Crystal; Theory; Remark; Result
hexagonal Mg (0001)/hexagonal TaB2 (0001) interface, fit 3; r2SCAN+rVV10; -; "work of separation 3.01 J/m²; shortest distance across 2.96 Å; contact potential -1.06 eV"
P63/mmc MoTe2(0001) on F-43m CdTe(110), fit 3; r2SCAN+rVV10; -; "work of separation 0.200 J/m²; shortest distance across 3.63 Å; interface dipole -0.00437 eV"
P63/mmc WS2(0001) on R-3m GeSb2Te4(0001); r2SCAN+rVV10; -; "work of separation 0.271 J/m²; shortest distance across 3.53 Å; interface dipole 0.0588 eV"
fcc Ag (111)/orthorhombic PtGe (001) interface, fit 2; r2SCAN+rVV10; -; "work of separation 1.80 J/m²; shortest distance across 2.47 Å; contact potential -0.256 eV"
amorphous SiO2/HfO2 interface modified by an oxide layer of 75 at.% Al and 25 at.% Ga on a cation basis; r²SCAN; a learned potential made the glass; "threshold shift 0.193 V; added thickness 1.98 Å; energy per cation from its crystalline oxide 0.378 eV"
cubic SrTl (110)/tetragonal Sr2ZnN2 (001) interface; r2SCAN+rVV10; this method failed a lab check: work of separation; work of separation 0.851 J/m²
trigonal CaCd2As2 (0001) grown on cubic PbSe (111); r2SCAN+rVV10 with HSE06 band edges; -; "valence offset (film less substrate) 0.402 eV; conduction offset (film less substrate) 0.997 eV"
InSe (0001) [P63/mmc] grown on trigonal Te (10-10); r2SCAN+rVV10 with HSE06 band edges; -; "valence offset (film less substrate) -0.964 eV; conduction offset (film less substrate) -0.254 eV"